{"formula": "monoclinic Si", "sg": "C2/m", "case": "(010) in-plane biaxial strain of +3.6%, no out-of-plane cell relaxation", "xc": "PET-MAD-S 1.6 (machine-learned potential)", "ΔE vs. the undeformed cell [meV/atom]": 33.43, "⟨σ∥⟩ (tension positive) [GPa]": 6.497}
{"formula": "rhombohedral Fe₃Si₂ (iron silicide)", "sg": "R3̄m", "case": "(0001) biaxial strain, ε = -2.25%", "xc": "PET-OMat-S (machine-learned potential)", "ΔE vs. the undeformed cell [meV/atom]": 18.53, "⟨σ∥⟩ (tension positive) [GPa]": -11.10}
{"formula": "monoclinic BaSrNb₄O₁₂ (barium strontium niobium oxide)", "sg": "P2/m", "case": "(100) biaxial strain, ε = +1.2%", "xc": "DFT-r2SCAN", "ΔE vs. the undeformed cell [meV/atom]": 1.981, "⟨σ∥⟩ (tension positive) [GPa]": 2.150}
{"formula": "rhombohedral ordered Mo₁.₅W₁.₅Si", "sg": "R32", "case": "(0001) biaxial strain, ε = -1%", "xc": "HSEsol+SOC", "ΔE vs. the undeformed cell [meV/atom]": 4.641, "⟨σ∥⟩ (tension positive) [GPa]": -5.275}
{"formula": "galena (PbS)", "case": "(110) in-plane biaxial strain of +1%, no out-of-plane cell relaxation", "xc": "PET-MAD-S 1.6 (machine-learned potential)", "ΔE vs. the undeformed cell [meV/atom]": 2.184, "⟨σ∥⟩ (tension positive) [GPa]": 1.260}
{"formula": "rhombohedral intermetallic Mo₂CoPtAl₈", "sg": "R3", "case": "(101̄0) biaxial strain, ε = -1.5%", "xc": "EAM (force field)", "ΔE vs. the undeformed cell [meV/atom]": 2.970, "⟨σ∥⟩ (tension positive) [GPa]": -1.979}
{"formula": "rhombohedral In₃Ga₃PAs₅", "sg": "R3", "case": "+0.5% strain applied along the [0001] axis", "xc": "vdW-DF2", "ΔE vs. the undeformed cell [meV/atom]": 0.177, "uniaxial stress (+ tensile, − compressive) [GPa]": 0.438}
{"formula": "SrTaNO2", "sg": "Pmc21", "case": "+2% uniaxial strain along [010], other dimensions held", "xc": "PET-MAD-S 1.6 (machine-learned potential)", "ΔE vs. the undeformed cell [meV/atom]": 3.742, "uniaxial stress (+ tensile, − compressive) [GPa]": 4.083}
{"formula": "rhombohedral LaYO₃ (lanthanum yttrium oxide)", "sg": "R3̄", "case": "(112̄0) biaxial strain, ε = -1.5%", "xc": "DFT-PBEsol", "ΔE vs. the undeformed cell [meV/atom]": 3.806, "⟨σ∥⟩ (tension positive) [GPa]": -2.631}
{"formula": "trigonal ordered Sn₀.₅Si₀.₃₇₅Ge₀.₁₂₅", "sg": "P3m1", "case": "(0001) biaxial strain, ε = +0.75%", "xc": "GFN1-xTB (tight binding)", "ΔE vs. the undeformed cell [meV/atom]": 1.107, "⟨σ∥⟩ (tension positive) [GPa]": 0.857}
{"formula": "wolframite-type MgWO₄", "sg": "P2/c", "case": "(001) in-plane biaxial strain of +1%, no out-of-plane cell relaxation", "xc": "r2SCAN+rVV10", "ΔE vs. the undeformed cell [meV/atom]": 1.929, "⟨σ∥⟩ (tension positive) [GPa]": 3.351}
{"formula": "tetragonal ScU₃Cu₈Si₈ (scandium uranium copper silicide)", "sg": "I4mm", "case": "(001) biaxial strain, ε = +4.5%", "xc": "MACE-MPA-0 (machine-learned potential)", "ΔE vs. the undeformed cell [meV/atom]": 22.87, "⟨σ∥⟩ (tension positive) [GPa]": 5.128}
{"formula": "hexagonal YSi₂", "case": "strained +3.38% in shear between [11̄00] and [112̄0]", "xc": "DFT (LDA)", "remark": "doubtful: the k-mesh, or the interpolation on it, may be too coarse", "ΔE vs. the undeformed cell [meV/atom]": -1.987, "shear stress component [GPa]": -0.494}
{"formula": "orthorhombic CuCoSnSe₄ (copper cobalt tin selenide)", "sg": "Imma", "case": "(001) biaxial strain, ε = +2%", "xc": "DFT-r2SCAN", "ΔE vs. the undeformed cell [meV/atom]": 5.803, "⟨σ∥⟩ (tension positive) [GPa]": 2.162}
{"formula": "monoclinic C₄HN₅", "sg": "P2₁/c", "case": "(010) biaxial strain, ε = +2.4%", "xc": "rVV10", "ΔE vs. the undeformed cell [meV/atom]": 1.591, "⟨σ∥⟩ (tension positive) [GPa]": 0.802}
{"formula": "orthorhombic BaTi₂O₅ (barium titanium oxide)", "sg": "Pnma", "case": "-0.8% strain applied along the [010] axis", "xc": "PET-MAD-S 1.6 (machine-learned potential)", "ΔE vs. the undeformed cell [meV/atom]": 0.380, "uniaxial stress (+ tensile, − compressive) [GPa]": -1.123}
{"formula": "orthorhombic Pb₂ZnS₂Se", "sg": "Cmc2₁", "case": "(001) biaxial strain, ε = -1.5%", "xc": "PET-OMAD-S (machine-learned potential)", "ΔE vs. the undeformed cell [meV/atom]": 2.965, "⟨σ∥⟩ (tension positive) [GPa]": -1.159}
{"formula": "monoclinic PtPdV₆Si₄ (platinum palladium vanadium silicide)", "sg": "Pm", "case": "-1% strain applied along the [010] axis", "xc": "PET-OMat-S (machine-learned potential)", "ΔE vs. the undeformed cell [meV/atom]": 0.516, "uniaxial stress (+ tensile, − compressive) [GPa]": -1.204}
{"formula": "rhombohedral In₂Ga₃As₂Sb₃", "sg": "R3m", "case": "(0001) biaxial strain, ε = +0.8%", "xc": "DFT-r2SCAN", "ΔE vs. the undeformed cell [meV/atom]": 1.255, "⟨σ∥⟩ (tension positive) [GPa]": 0.915}
{"formula": "trigonal Sn₂WMoS₈ (tin tungsten molybdenum sulfide)", "sg": "P3m1", "case": "-1.5% strain along [11̄00], no Poisson relaxation", "xc": "MACE-MPA-0+D3(BJ) (machine-learned potential)", "ΔE vs. the undeformed cell [meV/atom]": 2.375, "uniaxial stress (+ tensile, − compressive) [GPa]": -2.665}
{"formula": "monoclinic La₄N₂O₃", "sg": "C2/m", "case": "(001) biaxial strain, ε = +0.8%", "xc": "DFT-r2SCAN", "ΔE vs. the undeformed cell [meV/atom]": 0.927, "⟨σ∥⟩ (tension positive) [GPa]": 1.092}
{"formula": "orthorhombic In₂ZnN (indium zinc nitride)", "sg": "Cmcm", "case": "-3% strain applied along the [100] axis", "xc": "MACE-MPA-0 (machine-learned potential)", "ΔE vs. the undeformed cell [meV/atom]": 2.577, "uniaxial stress (+ tensile, − compressive) [GPa]": -1.681}
{"formula": "Ru7Pt", "sg": "Fmm2", "case": "+1% uniaxial strain along [010]", "xc": "PET-MAD-S 1.6 (machine-learned potential)", "ΔE vs. the undeformed cell [meV/atom]": 2.022, "uniaxial stress (+ tensile, − compressive) [GPa]": 4.586}
{"formula": "monoclinic intermetallic MoRu₆", "sg": "C2/m", "case": "(001) biaxial strain, ε = -0.8%", "xc": "GFN1-xTB (tight binding)", "ΔE vs. the undeformed cell [meV/atom]": 1.824, "⟨σ∥⟩ (tension positive) [GPa]": -2.309}